Calculated properties

a lone Mn ad-atom directly on RuO2(110), with no layer in between (unreacted with the surface) was studied in DFT-PBEsol (remark: the same calculation in r2SCAN+rVV10 missed its lab check; the slab's magnetism may be an artefact), where its energy released on adsorbing a free atom from vacuum (positive if exothermic) equals 3.97 eV.
Ta interstitial in hydrogenated amorphous silicon carbonitride (a-SiCN:H, 39 at.% H) (charge state 0, averaged over the lowest-energy site in each cell) was studied in DFT (r2SCAN) (remark: this method missed its lab check; the glass is a bond-switching model), where its shortest interatomic distance from Ta equals 1.88 Å.
Within DFT (r2SCAN), an O atom (bonded to 1 In and 2 Ga at 1.85 to 2.11 Å) (the lower in coupling of 2 such) in a-In-Ga-O (cation ratio In:Ga = 1:2) (quenched sample no. 5, free of defects) (remark: such values missed their lab check; a learned potential made the glass) is found to have a ¹⁷O quadrupolar coupling constant C_Q of 5.50 MHz and an asymmetry parameter of the nuclear quadrupole interaction of 0.19.
Y dissolved in cubic NiSi2 [No. 225] (chemical-potential range limited by precipitation of the pure elements or by vacancies forming spontaneously, without other compounds as competing phases) was studied in optB86b-vdW on r²SCAN geometries (remark: the same calculation in r2SCAN missed its lab check; this route is in doubt), where its equilibrium activation energy for diffusion by the Ni vacancy mechanism, relative to its most stable site (Ni-rich limit) equals 6.71 eV and its activation energy for Ni-vacancy-mediated diffusion at equilibrium under Si-rich conditions, referenced to the most stable site equals 4.25 eV.
tin interstitial in amorphous W2N (seeded in the largest open-volume sites and relaxed, site-averaged) was studied in PBEsol on r²SCAN geometries (remark: not checked against measurements; a learned potential made the glass; an estimate, as the glass settled further at some sites; the glass settled further at some sites), where its solution energy with respect to elemental bulk Sn equals 0.88 eV.
Within ωB97X-D3(BJ), the gas-phase protolysis Pt(CH3)2(cod) + PH3 → Pt(CH3)(PH2)(cod) + CH4 (cod: 1,5-cyclooctadiene) is found to have a S(TS) − ΣS(isolated starting reactants) at 298 K and 1 bar for step 2 of 2 on the singlet path of -161.6 J/(mol K) and a zero-point energy contribution to the transition-state enthalpy relative to the separated reactants (singlet pathway, step 2 of 2) of 8.7 kJ mol⁻¹.
A Zn atom (bonded to 4 O; to 5 O without the defect; 2.05 Å from the defect) at an O vacancy (charge +2; the missing O was bonded to 4 Zn; nearest metals Zn at 1.9 Å, Zn at 2.1 Å, Zn at 2.4 Å, Zn at 2.9 Å and Zn at 2.9 Å) in amorphous In-Zn oxide (In:Zn = 1:3) was studied in DFT (r2SCAN) (remark: such values missed their lab check; a learned potential made the glass), where its nuclear quadrupole coupling constant C_Q of ⁶⁷Zn equals -19.9 MHz and its asymmetry parameter of the nuclear quadrupole interaction equals 0.75.
Within r²SCAN+rVV10 on r²SCAN geometries, (111) cleavage through a layer of substitutional S on Rh sites in cubic Rh [No. 225] (Γ_S = 4.0 nm⁻² (1 per 4 primitive 2D cells), cell charge q = 0, cleaved between atomic planes spaced by 2.19 Å) (remark: not checked against measurements; r2SCAN probably overstates the clean faces' magnetism) is found to have an energy per unit cross-sectional area to cleave into two relaxed surfaces of 4.20 J/m².
Within DFT-PBEsol, Y diffusion along the coincidence interface of Rh(111) with O-terminated α-quartz SiO2(0001) (matched at 13:4 surface cells, rotated by 13.9°, SiO2 strained by -1.5% and -1.5%) (remark: the same calculation in r2SCAN missed its lab check; an idealized interface) is found to have a Q along [-101] (formation + migration) of 3.74 eV and a Q along [1-21] (formation + migration) of 3.74 eV.
Within rev-vdW-DF2, CH3 adsorbed on Ru(0001) precovered with 5.9 C2H5 per nm² (1.02 nm² cell) (remark: this method missed its lab check on clean surfaces) is found to have an E_ads (negative if bound) of -1.69 eV and an E_ads − E_ads(clean surface), positive if weaker of 0.79 eV.
One impact of a neutral 25 eV Ne atom on bare α-quartz SiO2(0001), closed by siloxane bridges (incident along the normal, aimed at a point 0.1 Å from the highest Si atom, on a line that passes 1.57 Å from O at the top and 1.51 Å from O 0.1 Å below the top, slab at 0 K) was studied in r²SCAN molecular dynamics (remark: one trajectory, not a mean), where its final Ek(remaining atoms) at t = 291 fs equals 5.11 eV, its net potential energy gained by the end of the 291 fs simulation equals 5.90 eV and its dissipated energy E_diss from damping that mimics the surrounding solid (end of run, 291 fs) equals 8.33 eV.
The band of the torsion of OH bonded to Ga (one mode per cell) at the reacting site before the step O-GaMe2* + H2O → O-GaMe(OH)* + CH4 (earlier: GaMe3 binds at O-H and loses Me as CH4) on amorphous InGaZnO4 with 6.9 OH per nm² (1.2 nm² cell) was studied in DFT-PBEsol (remark: not checked against measurements; one small patch, and a learned potential made the glass; noisy force constants), where its surface-normal component of the infrared intensity per cell equals 2.9 km/mol.
a near-interface V_Ga at HfO2/GaAs(110) (5.0 Å deep in GaAs at the lower interface 2, GaAs(110)/HfO2, 4 As neighbours) was studied in hybrid DFT (HSE06) (remark: one site in one model), where its total spin moment in charge state -3 equals 0.00 Bohr magnetons and its smallest As-As interatomic distance across the vacant site (charge state -3) equals 3.42 Å.
Interstitial iodine diffusion in cubic Mo [No. 229] was studied in RPBE on rescaled r²SCAN geometries (remark: not checked against measurements; the small cell strains the interstitial, raising its energy; the small cell strains the saddle, raising its energy), where its 3D migration energy barrier Em without zero-point correction equals 0.53 eV and its migration energy Em for three-dimensional diffusion including r2SCAN ZPE equals 0.52 eV.
Within DFT (r2SCAN), an O atom (bonded to 2 In and 2 Zn at 2.07 to 2.32 Å) in a-In-Zn-O (cation ratio In:Zn = 2:1) (quenched sample no. 4, free of defects) (remark: such values missed their lab check; a learned potential made the glass) is found to have a ¹⁷O quadrupolar coupling constant C_Q of -2.21 MHz and an asymmetry parameter of the nuclear quadrupole interaction of 0.64.
Within DD-PBE0 on r²SCAN geometries, nickel interstitial in amorphous As2Se3 (net charge +1, mean of the cells) (remark: the same calculation in r2SCAN missed its lab check; a learned potential made the glass; an electronic state is unsure; the guest binds to a flaw of the glass in some cells; a lower path may be missing) is found to have an overall barrier to travel 10 Å from the most stable position of 1.00 eV.
Within PBEsol on r²SCAN geometries, Rh on Ti's site in TiAl3 [I4/mmm] (rich limits set by the pure elements or spontaneous vacancies, ignoring other compounds) (remark: not checked against measurements) is found to have a defect formation energy of dissolved Rh, Ti-rich chemical potentials, bulk Rh reference of -0.08 eV and a defect formation energy of dissolved Rh, Al-rich chemical potentials, bulk Rh reference of -1.70 eV.
a rearranged form of hydroxylated hexagonal La2O3(0001), with OH, after adsorbing 5.0 HCl per nm² (1.20 nm² cell) was studied in r²SCAN+rVV10 (remark: a rebuilt layer, which a real surface needn't reach), where its highest occupied energy level in the top half of the slab with respect to vacuum equals -6.13 eV and its E_CBM − E_vac for the slab's top half equals -1.50 eV.
the formation of ReF5 and CH3F from ReF6 and CH3 via gas-phase abstraction was studied in PW6B95-D3(BJ)//ωB97X-D3(BJ) (remark: the same calculation in ωB97M-V missed its lab check on activation energies; strong spin-orbit coupling is left out), where its transition-state enthalpy relative to the separated reactants at 298 K for the triplet pathway equals -16.0 kJ mol⁻¹.
an added fluorine atom in amorphous W64B20N16 (1 cell, minimum-energy site, neighbor distances d(W) = 2.12, 2.25, 2.39 Å, excl. ZPE) was studied in PBEsol on rescaled r²SCAN geometries (remark: not checked against measurements; a site's energy may be too low, if the glass itself settled; a most stable site has a host atom moved to another place, and a lower one may have been missed; a learned potential made the glass), where its lowest site solution energy per atom referenced to gaseous F2 equals -3.17 eV.
Within binary-encounter-Bethe (BEB) theory on G0W0 levels//ωB97X-D3(BJ), gaseous SiH(NMe2)3 (name: tris(dimethylamino)silane (3DMAS)) (remark: not checked against measurements) is found to have a ⟨σ_ion v⟩ for Maxwellian electrons at kT_e = 2 eV of 1e-15 m³/s, a ⟨σ_ion v⟩ for Maxwellian electrons at kT_e = 3 eV of 6.9e-15 m³/s, a ⟨σ_ion v⟩ for Maxwellian electrons at kT_e = 5 eV of 4.1e-14 m³/s and a ⟨σ_ion v⟩ for Maxwellian electrons at kT_e = 10 eV of 2.1e-13 m³/s.
Within r²SCAN+rVV10//rev-vdW-DF2, the reaction SiH2Cl2* → SiH2Cl* + Cl* on Si-terminated NbSi2(10-12) precovered with 13.7 Si per nm² (1.53 nm² cell) (remark: not checked against measurements; the surface itself rearranges; the layer has a lower arrangement that the search missed) is found to have a ΔrE for separately adsorbed species of -1.16 eV.
Within ωB97M-V/C-PCM//B3LYP-D4, Si-O bond breaking by acid hydrolysis (H3O⁺, aqueous) in the SiF3-OSi(OH)3 cluster model of SiO2 (extra explicit waters: 6, etchant: 1 M, mechanism: associative) (remark: this method missed its lab check; no saddle was found, so a constrained structure stands in for it; probably too high, as the hydronium must stay beside the bond) is found to have a G(TS1) − G(separated reactants) for Si–O bond formation with H transfer at 25 °C of 39.9 kJ mol⁻¹.
Within vdW-DF2, Me2Si(NMe2)2 on the clean Pd(111) surface (coverage 0.95 × 10¹⁴ cm⁻², molecular state) (remark: the same calculation in r2SCAN+rVV10 missed its lab check) is found to have an adsorption energy E_ads (negative = exothermic) of -1.00 eV.
the transition state for gas-phase ligand exchange between RhF6 and Zn(C2H5)2 to give Rh(C2H5)F5 and Zn(C2H5)F (quartet path, step 2 of 2) was studied in ωB97X-D3(BJ), where its Mayer bond order of the longer additional F-Zn bond between the two reactants equals 0.32, its q_Hirshfeld (first reactant fragment) equals -0.86 e and its net unpaired spin population on the atoms from the first reactant equals 1.13.
Within DFT-PBEsol, orthorhombic Pca2₁ Hf0.5Zr0.5O2 (+1% biaxially strained (011) film, disorder represented by a single Hf16Zr16O64 SQS, concerted polarization flip, polar and spacer layers exchanging roles) (remark: not checked against measurements) is found to have a ΔEsw (switching barrier) of 63.2 meV per formula unit and a half of the polarisation reversal 2P_s along the c-axis of 52.1 μC cm⁻².
An In atom (bonded to 5 O; 2.99 Å from the defect) at an O vacancy holding one H (charge +1; as H on metal; the missing O was bonded to 2 Ga and 1 Zn; nearest metals Ga at 1.7 Å, Ga at 1.7 Å, Zn at 2.6 Å, Ga at 3.5 Å and Zn at 3.5 Å) in amorphous InGaZnO_x (In/Ga/Zn molar ratio 2/3/1) was studied in DFT (r2SCAN) (remark: not checked against measurements; a learned potential made the glass; includes a lasting rearrangement of the glass; without the cell's charged background, about 0.2 eV higher per unit of positive charge; with the core hole its sign may differ), where its In 1s binding energy shift without final-state effects, relative to the In average in the defect-free film equals 0.10 eV and its defect-induced initial-state shift in the In 1s binding energy of the same atom equals 0.19 eV.
Carbon substituting for aluminum (C_Al) in 2H-AlN (μ_tot(q = +1) = 0 μB, μ_tot(q = 0) = 1 μB) was studied in DFT (r2SCAN) (remark: such values missed their lab check), where its Franck–Condon energy EFC in final charge state +1, from the ground-state geometry of initial charge state 0 equals 1.26 eV.
Within hybrid DFT (HSE06), Al_Zr defect near the interface between amorphous ZrO2 and the amorphous Al2O3 beneath it (z = 4.7 Å into a-ZrO2 (z = 0 at interface 1), bonding neighbors: 6 O) (remark: one site in one model) is found to have a total spin moment in charge state 0 of 1 Bohr magnetons, a closest-neighbor bond length of the Al atom, to O, charge state 0 of 1.834 Å, an IAO charge of the Al atom, charge state 0 of 1.20 e and a largest local magnetic moment by Hirshfeld analysis, on O, charge state 0 of 0.61 Bohr magnetons.
Within HSE06 on r²SCAN+rVV10 geometries, layered hexagonal (held flat) AlN with Ca on 8.33% of the cation sites and Hf on 8.33% of the cation sites (clamped to the wurtzite phase's (0001) plane at -1% biaxial strain, one quasi-random Al40Ca4Hf4N48 cell) (remark: not checked against measurements) is found to have a valence-band maximum (VBM) position vs. that of the WZ film, with energies lined up at the anions of 0.86 eV and a CBM relative to the wurtzite film's CBM (anion-aligned) of 0.17 eV.
O on N's site with added H near the interface of Si3N4 on the polar faces of GaN (1.4 Å deep in GaN, interface 1, Ga-face (0001) GaN/Si3N4) was studied in HISS (remark: one site in one model; not checked against measurements), where its energy released on binding a free H atom with the Fermi level at the bottom of the GaN conduction band equals 2.68 eV.
Tin substituting for hafnium next to lithium in an interstitial position (Sn_Hf–Li_i) in baddeleyite-type HfO2 (μ_tot(q = +1) = 0 μB, μ_tot(q = 0) = 1 μB) was studied in hybrid DFT (HSE06) (remark: one charge is never the lowest (negative U); from an extrapolated curve; such barriers missed their lab check, and real ones can be far lower), where its classical barrier to electron trapping by the defect in charge state +1, from configuration-coordinate curves equals 0.00 eV and its Eb (Marcus), electron capture, q = +1 equals 0.00 eV.